Calculated properties

According to RPBE, the (0 1 0) orthorhombic Li₄TaN₃ surface (#73) has an energy of hydrogen adsorption with the revised Perdew–Burke–Ernzerhof (RPBE) functional of 0.19 eV.
According to RPBE, the (1 0 0) tetragonal LaAg₂Cd₈Tl surface (#141) (slab: large) (remark: relaxed again to a volume 9% larger than its try's) has an energy of hydrogen adsorption with the revised Perdew–Burke–Ernzerhof (RPBE) functional of 0.20 eV, a ΔE_ads(CO) at the RPBE level of -0.45 eV and a difference in adsorption energy (H minus CO) calculated with the RPBE functional of 0.65 eV.
According to RPBE, the (101̄1) Chevrel-phase Mo₃S₄ surface has an energy of hydrogen adsorption with the revised Perdew–Burke–Ernzerhof (RPBE) functional of 0.20 eV, a ΔE_ads(OH) at the RPBE level of -0.03 eV and a difference in adsorption energy (H minus OH) calculated with the RPBE functional of 0.23 eV.
According to RPBE, the (101̄0) hexagonal Cu₆As surface (#176) has an energy of hydrogen adsorption with the revised Perdew–Burke–Ernzerhof (RPBE) functional of -0.12 eV, a ΔE_ads(CH₃) at the RPBE level of 0.98 eV and a difference in adsorption energy (H minus CH₃) calculated with the RPBE functional of -1.09 eV.
At the RPBE level, Mg3Cu2 (P4132) shows an energy of hydrogen adsorption with the revised Perdew–Burke–Ernzerhof (RPBE) functional of -0.26 eV, an energy of oxygen adsorption with the revised Perdew–Burke–Ernzerhof (RPBE) functional of -1.94 eV and a hydrogen adsorption energy minus oxygen adsorption energy calculated with the RPBE functional of 1.68 eV.
At the RPBE level, the (10-12) surface of ScZr2N3 (P-3m1) shows an energy of hydrogen adsorption with the revised Perdew–Burke–Ernzerhof (RPBE) functional of -0.01 eV.
At the RPBE level, the (0 0 1) triclinic IrNb₃Mo₂Te₈ surface (#1) (slab: large) (remark: relaxed again to a volume 11% larger than its try's) shows an energy of hydrogen adsorption with the revised Perdew–Burke–Ernzerhof (RPBE) functional of -0.23 eV, an energy of sulfur adsorption with the revised Perdew–Burke–Ernzerhof (RPBE) functional of -0.88 eV and a hydrogen adsorption energy minus sulfur adsorption energy calculated with the RPBE functional of 0.65 eV.
At the RPBE level, the (0 0 1) tetragonal NiPb surface (#129) shows an energy of hydrogen adsorption with the revised Perdew–Burke–Ernzerhof (RPBE) functional of -0.09 eV.
According to RPBE, tetragonal Pd₃Zn₁₀ (#121) (slab: large) (remark: relaxed again to a volume 8% larger than its try's) has an energy of hydrogen adsorption with the revised Perdew–Burke–Ernzerhof (RPBE) functional of 0.07 eV, a ΔE_ads(CO) at the RPBE level of -0.64 eV and a difference in adsorption energy (H minus CO) calculated with the RPBE functional of 0.71 eV.
According to RPBE, the (001) surface of Ta3W4C3 (I4/mmm) (slab: large) has an energy of hydrogen adsorption with the revised Perdew–Burke–Ernzerhof (RPBE) functional of -0.23 eV.
At the RPBE level, the (1 0 0) tetragonal K₂MgSnO₄ surface (#82) (remark: relaxed again to a volume 9% larger than its try's) shows an energy of hydrogen adsorption with the revised Perdew–Burke–Ernzerhof (RPBE) functional of 0.23 eV.
According to RPBE, the (1 0 0) cubic ScNiAs surface (#216) has an energy of hydrogen adsorption with the revised Perdew–Burke–Ernzerhof (RPBE) functional of -0.32 eV.